DFT results

KIrTeSe [#12] by PBEsol0 (remark: doubtful: it includes the strain energy of another functional's geometry) -> enthalpy of mixing ΔH_mix from the R-3m end members KIrTe2 and KIrSe2 30.78 meV per atom
ordered KIrTe1.5Se0.5 [#8] by optB88-vdW (remark: doubtful: it includes the strain energy of another functional's geometry) -> enthalpy of mixing ΔH_mix from the R-3m end members KIrTe2 and KIrSe2 13.96 meV per atom
ordered KIrTe0.5Se1.5 [#8] by DFT-r2SCAN -> enthalpy of mixing ΔH_mix from the R-3m end members KIrTe2 and KIrSe2 16.18 meV per atom